Within rev-vdW-DF2, atomic chlorine incorporated interstitially just below the (110)-oriented Ta surface (energetically most favourable site 2.15–4.3 Å into the slab, at 1.6 Cl atoms per square nanometre) is found to have a height of Cl above the clean surface's top atoms of -3.34 Å, a distance from Cl to the nearest Ta of 2.25 Å and a Bader charge of Cl of -1.21 e. Within rev-vdW-DF2, the transition state for diffusion of Cl into the Ni-terminated δ-Ni2Si(100) surface (axes b < a < c, 1.9 Cl atoms/nm², between its most stable site on the surface and that 2.15 to 4.3 Å deep) (remark: a whole plane shifted sideways, so it may depend on the slab's size; the saddle leads to a state with a displaced host atom) is found to have a height of Cl above the clean surface's top atoms of -4.37 Å, a distance from Cl to the nearest Ni of 2.12 Å, a distance from Cl to the nearest Si of 2.15 Å and a Bader charge of Cl of -0.79 e. Within rev-vdW-DF2, the transition state for diffusion of Cl into the Si-terminated NbSi2(10-12) surface (1.0 Cl atoms/nm², between its most stable site up to 2.15 Å deep and that 2.15 to 4.3 Å deep) (remark: the saddle leads to a state with a displaced host atom) is found to have a height of Cl above the clean surface's top atoms of -3.30 Å, a distance from Cl to the nearest Si of 2.30 Å, a distance from Cl to the nearest Nb of 2.47 Å and a Bader charge of Cl of -0.88 e.